Computed values

gaseous MoBr(CO)4⁻, singlet, anion of: bromotetracarbonylmolybdenum by ωB97X-D3(BJ) → energy of zero-point vibrations 0.925 eV
bare amorphous InGaZnO4, N atom (bonded to 2 C and Sn, and to Ga of the surface) of intact adsorbed Sn(NMe2)4, coverage 0.86 per nm² by PBEsol ΔSCF on r²SCAN+rVV10 geometries (remark: its lab check passed, but had no case like this; one small patch, and a learned potential made the glass) → binding energy E_b of the nitrogen 1s level with respect to the vacuum level of the surface without adsorbates (calibrated to one measured line) 404.38 eV
amorphous oxide of In and Ga in the atomic ratio 1:1, Ga atom (bonded to 5 O at 1.80 to 2.21 Å), no defects, quench #4 by r²SCAN with semicore states (remark: such values missed their lab check; a learned potential made the glass) → nuclear quadrupole coupling constant C_Q of ⁷¹Ga 28.7 MHz
gaseous Cu(thd), name: (2,2,6,6-tetramethyl-3,5-heptanedionato)copper by B2GP-PLYP-D3(BJ)//ωB97X-D3(BJ) (remark: not checked against measurements; the double hybrid and the other functionals disagree) → vertical ionisation energy (VIE) 8.64 eV, adiabatic ionization energy 8.18 eV
surface reaction MoCl5_ads → MoCl4_ads + Cl_ads on Mo(110) with 10.7 × 10¹⁴ cm⁻² of preadsorbed NH, A = 1.12 nm² by harmonic transition-state theory on optB88-vdW//rev-vdW-DF2 (remark: the same calculation in rev-vdW-DF2 missed its lab check on clean surfaces' barriers; the barrier may be too high, as the path starts above the reactants' lowest state; the layer rearranges into a higher form than its reference, and a lower one may exist; may be too fast, as any rise to the separated fragments isn't counted) → log10 of the unblocked reaction probability per gas-surface encounter at 300 °C (no blocking by the layer) 0.0
the reaction cyclo[C(O)CCHCHCHCHCHCH]* → cyclo[C(O)CCCHCHCHCHCH]* + H* on Cu(111) by r²SCAN+rVV10//rev-vdW-DF2 (remark: the same calculation in rev-vdW-DF2 missed its lab check) → energy barrier for the surface reaction from the adsorbed initial state 1.46 eV
BN (F-43m), Fe on B's site, neutral, 5 unpaired electrons, 1e20 defects/cm³ by PBEsol (partly with r²SCAN force constants) + T-matrix and Boltzmann transport (remark: the same calculation in r2SCAN missed its lab check; leaves out scattering by the defect's spin or reorientation) → avg. phonon-defect scattering rate (ΔIFC only, f = 3 THz) 0.16 ns⁻¹, avg. phonon-defect scattering rate (ΔIFC only, f = 4 THz) 0.53 ns⁻¹, avg. phonon-defect scattering rate (ΔIFC only, f = 6 THz) 3.3 ns⁻¹, avg. phonon-defect scattering rate (ΔIFC only, f = 8 THz) 16 ns⁻¹, avg. phonon-defect scattering rate (ΔIFC only, f = 12 THz) 190 ns⁻¹, avg. phonon-defect scattering rate (ΔIFC only, f = 16 THz) 120 ns⁻¹
In-Ga-Zn oxide (amorphous, 2:1:1 metal atomic ratio), In atom (neighbours O at 2.09, 2.16, 2.17, 2.17, 2.19 and 2.59 Å; nearest metal Ga at 3.00 Å; 4.67 Å from the defect) at an O vacancy (charge +1; the missing O was bonded to 1 In, 1 Ga and 1 Zn; nearest metals Ga at 1.8 Å, In at 2.3 Å, Zn at 2.6 Å, Ga at 3.4 Å and Zn at 3.5 Å) by r2SCAN (remark: a learned potential made the glass; it may ionize in a larger cell; this form is never the stable one in HSE06) → atomic s spin population ρ_s in the PAW sphere 0.003 electrons, α minus β p-electron population in the atom's PAW sphere 0.001 electrons, d-orbital spin population in the atom's PAW sphere 0.000 electrons